Computed values

non-crystalline Al₂O₃ with 7.2 surface OH groups per square nanometer, reaction butanal → butanal* (bound by its C and its O), 1.11 nm² cell by rev-vdW-DF2//r2SCAN+rVV10 (remark: r2SCAN+rVV10 missed its lab check on barriers; includes a surface proton's move; one patch of a glass that a learned potential made; the slab has a lower form) → activation barrier (from the adsorbed state) 0.53 eV
dipolar dissociation (DD) channel e⁻ + TaFCl → F⁻ + [TaCl]⁺ + e⁻ (gas phase) by ωB97M-V//ωB97X-D3(BJ) (remark: not checked against measurements; a ground state's spin is unsure) → thermochemical threshold energy at 0 K 10.72 eV